At the hybrid DFT (HSE06) level, orthorhombic Ni2Si (r2SCAN structure, axes b < a < c) shows a ballistic-limit conductance per cross-sectional area, current crossing the (111) plane of 0.636 ×10¹⁵ S/m².
At the DFT (r2SCAN) level, Nb3Ga2 (P4/mbm) (r2SCAN structure) shows a ballistic-limit conductance per cross-sectional area, current crossing the (001) plane of 0.567 ×10¹⁵ S/m², a ballistic-limit conductance per cross-sectional area, current crossing the (100) plane of 0.351 ×10¹⁵ S/m², a ballistic-limit conductance per cross-sectional area, current crossing the (110) plane of 0.334 ×10¹⁵ S/m², a ballistic-limit conductance per cross-sectional area, current crossing the (101) plane of 0.522 ×10¹⁵ S/m² and a ballistic-limit conductance per cross-sectional area, current crossing the (111) plane of 0.489 ×10¹⁵ S/m².
According to DFT (r2SCAN), Y4C5 (Pbam, No. 55) (r2SCAN structure, axes c < a < b) has a ballistic-limit conductance per cross-sectional area, current crossing the (111) plane of 0.392 ×10¹⁵ S/m².
According to DFT (PBEsol), ZrRhSn (P-62c) (r2SCAN structure) has a ballistic-limit conductance per cross-sectional area, current crossing the (0001) plane of 0.367 ×10¹⁵ S/m², a ballistic-limit conductance per cross-sectional area, current crossing the (10-10) plane of 0.111 ×10¹⁵ S/m², a ballistic-limit conductance per cross-sectional area, current crossing the (11-20) plane of 0.113 ×10¹⁵ S/m² and a ballistic-limit conductance per cross-sectional area, current crossing the (10-11) plane of 0.252 ×10¹⁵ S/m².
At the hybrid DFT (HSE06) level, Mg2Ir5AlB2 (P4/mbm, No. 127) (r2SCAN structure) shows a ballistic-limit conductance per cross-sectional area, current crossing the (001) plane of 0.559 ×10¹⁵ S/m², a ballistic-limit conductance per cross-sectional area, current crossing the (100) plane of 0.333 ×10¹⁵ S/m², a ballistic-limit conductance per cross-sectional area, current crossing the (110) plane of 0.325 ×10¹⁵ S/m², a ballistic-limit conductance per cross-sectional area, current crossing the (101) plane of 0.544 ×10¹⁵ S/m² and a ballistic-limit conductance per cross-sectional area, current crossing the (111) plane of 0.533 ×10¹⁵ S/m².
At the hybrid DFT (HSE06) level, Mg2Ga5 (I4/mmm, No. 139) (r2SCAN structure) shows a ballistic-limit conductance per cross-sectional area, current crossing the (001) plane of 0.287 ×10¹⁵ S/m², a ballistic-limit conductance per cross-sectional area, current crossing the (100) plane of 0.422 ×10¹⁵ S/m², a ballistic-limit conductance per cross-sectional area, current crossing the (110) plane of 0.413 ×10¹⁵ S/m², a ballistic-limit conductance per cross-sectional area, current crossing the (101) plane of 0.350 ×10¹⁵ S/m² and a ballistic-limit conductance per cross-sectional area, current crossing the (111) plane of 0.372 ×10¹⁵ S/m².
According to DFT (r2SCAN), B19 MoPt (remark: not checked against measurements) has a ballistic-limit conductance per cross-sectional area, current crossing the (111) plane of 0.850 ×10¹⁵ S/m² and a mean ballistic G/A, averaged over all planes of 0.759 ×10¹⁵ S/m².
According to hybrid DFT (HSE06), Hf6NiSb2 (P-62m, No. 189) (r2SCAN structure) has a ballistic-limit conductance per cross-sectional area, current crossing the (0001) plane of 0.762 ×10¹⁵ S/m², a ballistic-limit conductance per cross-sectional area, current crossing the (10-10) plane of 0.130 ×10¹⁵ S/m², a ballistic-limit conductance per cross-sectional area, current crossing the (11-20) plane of 0.129 ×10¹⁵ S/m² and a ballistic-limit conductance per cross-sectional area, current crossing the (10-11) plane of 0.671 ×10¹⁵ S/m².
At the DFT (r2SCAN) level, CaPdIn (Pnma, No. 62) (r2SCAN structure, axes b < a < c) shows a ballistic-limit conductance per cross-sectional area, current crossing the (001) plane of 0.344 ×10¹⁵ S/m², a ballistic-limit conductance per cross-sectional area, current crossing the (100) plane of 0.386 ×10¹⁵ S/m², a ballistic-limit conductance per cross-sectional area, current crossing the (010) plane of 0.542 ×10¹⁵ S/m², a ballistic-limit conductance per cross-sectional area, current crossing the (110) plane of 0.534 ×10¹⁵ S/m², a ballistic-limit conductance per cross-sectional area, current crossing the (101) plane of 0.379 ×10¹⁵ S/m² and a ballistic-limit conductance per cross-sectional area, current crossing the (011) plane of 0.517 ×10¹⁵ S/m².
According to LAK, YPtGe (Pnma, No. 62) (r2SCAN structure, axes b < a < c) has a ballistic-limit conductance per cross-sectional area, current crossing the (111) plane of 0.477 ×10¹⁵ S/m².
At the DFT (r2SCAN) level, CaZnSi (P6_3/mmc, No. 194) (r2SCAN structure) shows a ballistic-limit conductance per cross-sectional area, current crossing the (0001) plane of 0.0791 ×10¹⁵ S/m², a ballistic-limit conductance per cross-sectional area, current crossing the (10-10) plane of 0.0815 ×10¹⁵ S/m², a ballistic-limit conductance per cross-sectional area, current crossing the (11-20) plane of 0.0818 ×10¹⁵ S/m² and a ballistic-limit conductance per cross-sectional area, current crossing the (10-11) plane of 0.0822 ×10¹⁵ S/m².
According to hybrid DFT (HSE06), Bi2Te3-type In2Te3 (r2SCAN structure) (remark: without dispersion, so weakly bound layers or chains may lie too far apart) has a ballistic-limit conductance per cross-sectional area, current crossing the (0001) plane of 0.127 ×10¹⁵ S/m², a ballistic-limit conductance per cross-sectional area, current crossing the (10-10) plane of 0.0738 ×10¹⁵ S/m², a ballistic-limit conductance per cross-sectional area, current crossing the (11-20) plane of 0.0734 ×10¹⁵ S/m² and a ballistic-limit conductance per cross-sectional area, current crossing the (10-11) plane of 0.0751 ×10¹⁵ S/m².
According to RPBE, Ta2Be (I4/mcm, No. 140) (remark: not checked against measurements) has a ballistic-limit conductance per cross-sectional area, current crossing the (001) plane of 0.726 ×10¹⁵ S/m², a ballistic-limit conductance per cross-sectional area, current crossing the (100) plane of 0.546 ×10¹⁵ S/m², a ballistic-limit conductance per cross-sectional area, current crossing the (110) plane of 0.570 ×10¹⁵ S/m², a ballistic-limit conductance per cross-sectional area, current crossing the (101) plane of 0.688 ×10¹⁵ S/m², a ballistic-limit conductance per cross-sectional area, current crossing the (111) plane of 0.667 ×10¹⁵ S/m² and a mean ballistic G/A, averaged over all planes of 0.634 ×10¹⁵ S/m².
According to r2SCAN+SOC, LaNi9Si2 (I41/amd) (r2SCAN structure) has a ballistic-limit conductance per cross-sectional area, current crossing the (001) plane of 0.510 ×10¹⁵ S/m², a ballistic-limit conductance per cross-sectional area, current crossing the (100) plane of 0.284 ×10¹⁵ S/m², a ballistic-limit conductance per cross-sectional area, current crossing the (110) plane of 0.304 ×10¹⁵ S/m², a ballistic-limit conductance per cross-sectional area, current crossing the (101) plane of 0.462 ×10¹⁵ S/m² and a ballistic-limit conductance per cross-sectional area, current crossing the (111) plane of 0.437 ×10¹⁵ S/m².
According to DFT (r2SCAN), padmaite (BiPdSe) (r2SCAN structure) has a ballistic-limit conductance per cross-sectional area, current crossing the (001) plane of 0.284 ×10¹⁵ S/m², a ballistic-limit conductance per cross-sectional area, current crossing the (110) plane of 0.267 ×10¹⁵ S/m² and a ballistic-limit conductance per cross-sectional area, current crossing the (111) plane of 0.270 ×10¹⁵ S/m².
According to DFT (PBEsol), Pt5Al3 (Pbam) (r2SCAN structure, axes c < a < b) has a ballistic-limit conductance per cross-sectional area, current crossing the (001) plane of 0.341 ×10¹⁵ S/m², a ballistic-limit conductance per cross-sectional area, current crossing the (100) plane of 0.310 ×10¹⁵ S/m², a ballistic-limit conductance per cross-sectional area, current crossing the (010) plane of 0.442 ×10¹⁵ S/m², a ballistic-limit conductance per cross-sectional area, current crossing the (110) plane of 0.351 ×10¹⁵ S/m², a ballistic-limit conductance per cross-sectional area, current crossing the (101) plane of 0.332 ×10¹⁵ S/m² and a ballistic-limit conductance per cross-sectional area, current crossing the (011) plane of 0.365 ×10¹⁵ S/m².